formula	symmetry	system	functional	remark	result
the gas-phase dissociative electron attachment e⁻ + Co(allyl)(CO) → Co(allyl)⁻ + CO	-	-	B2GP-PLYP-D3(BJ)//ωB97X-D3(BJ)	not checked against measurements; a ground state's spin is unsure; an electronic state is unsure	minimum energy thermochemically required for the reaction at 0 K 2.04 eV
amorphous SiBCN containing 8 atomic percent hydrogen (modeled as Si28B24N54C8H10)	-	one He atom	r²SCAN on r²SCAN+rVV10 geometries	not checked against measurements; the glass is a bond-switching model	gas permeation barrier, taken as the maximum insertion energy along the easiest path through the glass with respect to the free gas (median of 5 supercells) 0.31 eV; median diffusion activation energy ED (5 cells, maximum along the most favourable pathway through the glass, measured from the most stable site) 0.31 eV
rutile TiO2	P42/mnm	interstitial H, charge +1, Cs symmetry, atom: the defect's H, with 1 O and 1 Ti as neighbours	r²SCAN	the perfect host has unstable modes in r2SCAN	on-site force constant along the stiffest axis (all other atoms fixed) 43.5 eV/Å²; second-largest eigenvalue of the single-atom Hessian (all other atoms frozen) 3.92 eV/Å²; smallest eigenvalue of the on-site force-constant matrix with all other atoms held fixed 1.93 eV/Å²; H − D isotopic difference in harmonic zero-point vibrational energy (ZPVE) 91 meV
SiH4 on the Mo/Si-terminated (110) surface of tetragonal MoSi2	-	-	rev-vdW-DF2	this method missed its lab check on binding energies	Gibbs adsorption energy within the harmonic approximation at 200 °C and 10 Pa -0.21 eV; Gibbs adsorption energy within the harmonic approximation at 300 °C and 10 Pa 0.02 eV; Gibbs adsorption energy within the harmonic approximation at 400 °C and 10 Pa 0.24 eV
bare Mo(110)	-	reaction Mo(NtBu)2(NMe2)2 → Mo(NtBu)(NMe2)2* + NtBu* (Mo(NtBu)2(NMe2)2 = bis(tert-butylimido)bis(dimethylamido)molybdenum) at a full inhibitor layer of ethanol (bound by EtOH → C2H5O* + ½ H2; 5.9 per nm²), 1.54 nm² cell	optB88-vdW//r²SCAN+rVV10	not checked against measurements; a structure isn't fully relaxed; from a constrained structure, not a true saddle; the inhibitors move aside, over an unknown barrier	saddle-point energy relative to the isolated reactants 3.96 eV; transition-state energy relative to the adsorbed state 4.94 eV; increase in TS energy caused by the inhibitor, relative to the uninhibited surface, each at its best site 8.18 eV
CuAu-ordered Ga0.5Al0.5As	P-4m2	Zr_Al, ordered alloy	r²SCAN	-	d_min(Zr–As), q = +1 2.60 angstrom; magnitude of the Zr displacement from its lattice site for defect charge +1 0.03 angstrom; d_min(Zr–As), q = 0 2.61 angstrom; magnitude of the Zr displacement from its lattice site for defect charge 0 0.05 angstrom
InGaZnO4 (amorphous, quench rate = 3 K/ps)	-	Zn atom (bonded to 4 O at 1.89 to 2.10 Å), quenched sample no. 3, free of defects	HSE06 on r²SCAN geometries	such values missed their lab check; a learned potential made the glass	zinc-67 quadrupolar coupling C_Q 25.8 MHz
amorphous phase of In-Ga-Zn-O with 2:1:2 cation stoichiometry	-	O atom (bonded to 1 In and 3 Zn at 1.90 to 2.52 Å), quenched sample no. 4, free of defects	r²SCAN	such values missed their lab check; a learned potential made the glass	¹⁷O quadrupole coupling C_Q (eQV_zz/h) -2.79 MHz; electric field gradient asymmetry parameter 0.68
clean, 2×1-reconstructed (001) face of silicon	-	band of the Si-C stretch of CH3 bonded to Si (mixed with the wag of SiH2 bonded to C and Ge; one mode per cell) at the reacting site after the step SiH3CH3(g) → SiH2CH3* + H* (at neighbouring atoms of two dimers in one row (bare Ge and bare Ge)), 2.4 nm² surface cell	r²SCAN+rVV10	the product may have lower forms	average interatomic distance in the bonds that stretch 1.871 angstrom; Cartesian force constant of the bonded pair projected onto the bond axis 14.1 eV/Å²; relative contribution of the named vibration to the band 64 %
beta-Si3N4	P63/m	Ge on Si's site next to a vacancy of N, on the N site with 3 Si neighbours at a mean 1.74 Å, net spin 1 μB at charge -2 and 0 μB at charge -3, in a metastable form at charge -3	HSE	such barriers missed their lab check, and real ones can be far lower	classical electron-capture energy barrier from the crossing of the configuration-coordinate curves, initial charge -2 0.00 eV; Marcus barrier for electron capture in charge state -2 0.00 eV
ScCpCl adsorbed on Al/Sc-terminated Al3Sc(111)	-	-	rev-vdW-DF2	this method missed its lab check	E_f (vs. Sc(s), CH4(g), HCl(g), H2(g)) 1.11 eV
the gas-phase dissociative ionization e⁻ + PHMe → PH + CH3⁺ + 2 e⁻	-	-	CCSD(T)//ωB97X-D3(BJ)	not checked against measurements	minimum energy thermochemically required for the reaction at 0 K 12.60 eV
rock-salt ScBi	Fm-3m	r2SCAN structure	HSE	without dispersion, so weakly bound layers or chains may lie too far apart	ρλ at constant λ 60.7 ×10⁻¹⁶ Ω m²
In-doped 4H-SiC (P6₃mc, 3.0×10²¹ cm⁻³, 6.25% of C sites substituted)	-	dopants: neutral and periodic, site: hexagonal, neighbors: 4 Si, lattice: undoped r2SCAN, site symmetry: 3m, SOC: off	TASK on r²SCAN geometries	not checked against measurements; another form is close in energy, and other methods may prefer it	theoretical mean energy of the minority-spin In p level in the gap (above the valence band edge) 2.13 eV; theoretical bottom of the minority-spin In p level in the gap (above the valence band edge) 1.43 eV; theoretical top of the minority-spin In p level in the gap (above the valence band edge) 2.80 eV; filling of the minority-spin In p level in the gap 79 %; share on In of the minority-spin In p level in the gap 32 %
3C-SiC	F-43m	Rh on Si's site, charge +1, no free-carrier scattering, 1e20 defects/cm³	PBEsol (partly with r²SCAN force constants) + T-matrix and Boltzmann transport	the same calculation in r2SCAN missed its lab check on dopants that give free carriers; the defect's scattering is probably a little low; may not be converged in the phonon mesh; from a small supercell, whose images affect the defect strongly	thermal conductivity (lattice part, 200 K) 269 W m-1 K-1; thermal conductivity (lattice part, 400 K) 157 W m-1 K-1; thermal conductivity (lattice part, 600 K) 112 W m-1 K-1
C	Fd-3m	Ag on C's site, neutral, 3 unpaired electrons	r²SCAN + T-matrix and Boltzmann transport	this method missed its lab check; leaves out scattering by the defect's spin or reorientation	phononic thermal conductivity at 300 K with 1 × 10¹⁷ defects per cubic centimeter 2310 W m-1 K-1; lattice thermal conductivity at 300 K for a defect concentration of 1 × 10¹⁸ cm⁻³ 2170 W m-1 K-1; lattice thermal conductivity at 300 K for a defect concentration of 1 × 10¹⁹ cm⁻³ 1520 W m-1 K-1; κL at 300 K with 1 × 10²⁰ defects/cm³ 507 W m-1 K-1
α-Al2O3	R-3c	Sc on Al's site, neutral, averaged over directions	HSE06 (partly with r²SCAN force constants) + T-matrix and Boltzmann transport	the same calculation in r2SCAN missed its lab check	phononic thermal conductivity at 300 K with 1 × 10¹⁷ defects per cubic centimeter 37.3 W m-1 K-1; lattice thermal conductivity at 300 K for a defect concentration of 1 × 10¹⁸ cm⁻³ 37.3 W m-1 K-1; lattice thermal conductivity at 300 K for a defect concentration of 1 × 10¹⁹ cm⁻³ 36.8 W m-1 K-1; κL at 300 K with 1 × 10²⁰ defects/cm³ 33.1 W m-1 K-1; lattice thermal conductivity κL (300 K, 1e21 defects/cm³) 22.3 W m-1 K-1
Ta(CH3O)3N(ads) → Ta(CH3O)2N(ads) + CH3O(ads) on ε-TaN(10-11) (N termination)	-	-	harmonic transition-state theory on r²SCAN+rVV10//rev-vdW-DF2	the same calculation in rev-vdW-DF2 missed its lab check on barriers	decadic logarithm of the forward rate coefficient in s⁻¹ at 200 °C 7.1; decadic logarithm of the forward rate coefficient in s⁻¹ at 300 °C 7.9; decadic logarithm of the forward rate coefficient in s⁻¹ at 400 °C 8.5; log10 of the backward rate constant in site⁻¹ s⁻¹ at 300 °C and unit coverages 1.7
baddeleyite (ZrO2)	-	Cl_O-V_O complex, charge -2, spin 1/2, on the O site with 4 Zr at a mean 2.21 Å and the O site with 3 Zr at a mean 2.09 Å, about C1 symmetry, nucleus: Cl with 3 Zr at 2.41 to 2.59 Å and 3 O at 2.67 to 2.73 Å, part of the defect, 4.38 Å from the atom with the most spin	DD-PBE0 on HSE06 geometries	-	CQ(³⁵Cl) 8.56 MHz; atomic spin population (Voronoi partitioning) 0.010 electrons
amorphous In-Ga oxide (In:Ga = 1:2)	-	In atom (with a share of the trapped electrons; neighbours O at 2.10, 2.14, 2.39 and 2.49 Å; nearest metal Ga at 2.75 Å; 1.9 Å from the defect) at an O vacancy (charge 0; the missing O was bonded to 2 In and 1 Ga; nearest metals Ga at 1.6 Å, In at 1.9 Å, In at 2.4 Å, Ga at 3.0 Å and Ga at 3.4 Å)	LAK on r²SCAN geometries	such values missed their lab check, which had only other elements; a learned potential made the glass	quadrupole coupling constant C_Q of ¹¹⁵In -374 MHz; electric field gradient asymmetry parameter 0.69
isolated Mg⁰–Mn⁰ atom pair	-	lowest-energy state found, with respect to the isolated atoms	scalar-relativistic PBE0	not checked against measurements	interaction potential at an internuclear distance of 0.15 Å 10312.5 eV; interaction potential at an internuclear distance of 0.2 Å 5876.7 eV; interaction potential at an internuclear distance of 0.25 Å 3707.0 eV; interaction potential at an internuclear distance of 0.3 Å 2520.7 eV; interaction potential at an internuclear distance of 0.35 Å 1712.3 eV; interaction potential at an internuclear distance of 0.4 Å 1184.0 eV
gas-phase dissociative electron attachment e⁻ + MgH(NHMe) → MgH + NHMe⁻	-	-	B2GP-PLYP-D3(BJ)//ωB97X-D3(BJ)	not checked against measurements	minimum energy thermochemically required for the reaction at 0 K 2.83 eV
the gas-phase reaction [B(OEt)3]2 → 2 B(OEt)3	-	-	r²SCAN-D4//PBE0-D3(BJ)	not checked against measurements; the dimer is a loose pair	ΔH_diss at 298 K 29.0 kJ/mol
OH-terminated a-SiO2 (4.1 groups/nm²) following O–H* + Mo[NC(CH3)3]2[N(CH3)2]2(g) → O–Mo[NC(CH3)3]2[N(CH3)2]* + HN(CH3)2(g)	-	H2 adsorbed, surface cell area 1.45 nm²	optB88-vdW//r²SCAN+rVV10	not checked against measurements; one patch of a glass that a learned potential made; the slab has a lower form	molecular adsorption energy (negative if bound) -0.10 eV
amorphous WO3 with 4.1 OH per nm² (a model of tungsten's native oxide)	-	MoCl5 adsorbed on a full inhibitor layer of bis(dimethylamino)dimethylsilane (bound by SiMe2(NMe2)2 + 2 H* → SiC4H13N* + C2H7N; 2.0 per nm²), less one molecule per cell,, 1.46 nm² cell	transition-state theory on rev-vdW-DF2//r²SCAN+rVV10	not checked against measurements; one patch of a glass that a learned potential made; with estimated vibrations	Arrhenius E_des for intact molecular desorption at 400 °C 1.50 eV; log10 k_des (k_des in s⁻¹) for desorption of the intact molecule at 250 °C 2.8; log10 k_des (k_des in s⁻¹) for desorption of the intact molecule at 400 °C 6.1; log10 k_des (k_des in s⁻¹) for desorption of the intact molecule at 550 °C 8.1
loss of one H atom from adsorbed CH2C(O)CHC(CH)O to the Ru(0001) surface, leaving CH2C(O)CHC(C)O* and H*	-	-	harmonic transition-state theory on optB88-vdW//rev-vdW-DF2	the same calculation in rev-vdW-DF2 missed its lab check on barriers	decadic logarithm of the forward rate coefficient in s⁻¹ at 200 °C 8.9; decadic logarithm of the forward rate coefficient in s⁻¹ at 300 °C 9.7; decadic logarithm of the forward rate coefficient in s⁻¹ at 400 °C 10.2; log10 of the backward rate constant in site⁻¹ s⁻¹ at 300 °C and unit coverages 7.6
the Σ3 (44-5)/(-2-27)[1-10] asymmetric tilt grain boundary in fcc Cu	-	-	r²SCAN	this method missed its lab check	γGB 0.683 J m⁻²; interfacial excess volume per unit area 0.22 angstrom
a-ZrO2 on a-Al2O3	-	O atom (bonded to 3 Al at 1.85 to 1.99 Å; 3.4 Å from the defect's centre; 1.6 Å into the amorphous Al2O3 from the interface) at interstitial H (charge +1; 2.2 Å into the amorphous Al2O3 from the interface) in a stack	HSE	one small model of the interface; includes a wider rearrangement of the stack	net charge on O from ground-state IAO population analysis -0.86 e
reactant complex of the gas-phase abstraction Ru(CH2CHCHCH2)(PhEt) + OH → Ru(cyclo[C(CHCH3)CHCHCHCHCH])(CH2CHCHCH2) + H2O	-	doublet; PhEt: ethylbenzene	ωB97X-V	-	C–H distance (bond broken in the reaction) 1.10 angstrom; Mayer bond order for the carbon–hydrogen bond that undergoes cleavage in the reaction 0.94; d(O–H) for the bond formed by the reaction 2.60 angstrom; Mayer bond order of the new O–H bond made by the reaction 0.00
gas-phase dissociative electron attachment e⁻ + SiEtF3 → SiF3 + C2H5⁻	-	-	PBE0-D3(BJ)//ωB97X-D3(BJ)	not checked against measurements	minimum energy thermochemically required for the reaction at 0 K 4.39 eV
polar orthorhombic (Pca21) Hf0.5Zr0.5O2 with Ga on 18.8% of the cation sites and compensating vacancies on 4.69% of the O sites	-	stress-free, one quasi-random Hf13Zr13Ga6O61 cell, single domain, axis 1 the long one and 3 along the polarization as counted from fluorite	GGA-PBEsol	not checked against measurements	stiffness matrix element C11 276 GPa; stiffness matrix element C22 322 GPa; stiffness matrix element C33 313 GPa; stiffness matrix element C23 110 GPa; stiffness matrix element C13 88 GPa; stiffness matrix element C12 118 GPa
an isolated pair of neutral C and Ti atoms	-	lowest electronic state found, relative to the separate atoms	scalar-relativistic ωB97M-V	not checked against measurements	interaction potential at an internuclear distance of 0.1 Å 9694.9 eV; interaction potential at an internuclear distance of 0.125 Å 6805.3 eV; interaction potential at an internuclear distance of 0.15 Å 5017.1 eV; interaction potential at an internuclear distance of 0.2 Å 2954.1 eV; interaction potential at an internuclear distance of 0.25 Å 1851.3 eV; interaction potential at an internuclear distance of 0.3 Å 1220.5 eV